{"compound": "reaction Ru(dmbd)(CO)3* → Ru(CH3C(CH)C(CH2)CH3)(CO)3* + H* on Ru(0001) precovered with 7.5 O per nm²", "system": "1.59 nm² cell, dmbd: 2,3-dimethylbutadiene", "method": "harmonic transition-state theory on rev-vdW-DF2", "remark": "this method missed its lab check on clean surfaces' barriers; an adsorbed state may be short-lived; may be too fast, as any rise to the separated fragments isn't counted", "log10(kf/s⁻¹) at 200 °C": 4.4, "log10(kf/s⁻¹) at 300 °C": 6.1, "log10(kf/s⁻¹) at 400 °C": 7.3}
{"compound": "first intermediate in the aqueous cleavage of the Ta-N bond of TaO(OH)2-NHTaO(OH)2 (a cluster model of the oxidised surface of a nitride of Ta) by H2O2 (keeping its O-O bond)", "system": "3 further explicit waters, etchant at 1 mol/L, a path on which the metal first binds the new group; at this point: with the bond whole and a new group other than water on the metal", "method": "B3LYP-D4/C-PCM", "d(Ta–N) for the bond to the leaving group [Å]": 2.288}
{"compound": "c-In₂O₃", "system": "P_O, net spin moment: 1 μB for charge +4, 0 μB for charge +3", "method": "DD-r2SCAN", "remark": "it has rearranged away from the named sites; one charge is never the lowest (negative U); such values missed their lab check", "vertical optical emission energy, conduction band to defect, charge +4 before capture [eV]": 0.74, "vertical photoionization energy for electron emission from charge state +3 [eV]": 2.80}
{"compound": "an O dangling bond (backed by one Si) near the interface of SiO2 on Si(001)", "system": "4.0 Å into the amorphous SiO2 from interface 1, Fermi level at the VBM of Si, against H2 molecules", "method": "DFT-r2SCAN", "remark": "one site in one model; not checked against measurements", "formation energy starting from the H-saturated site, charge state q = -1 [eV]": 1.97}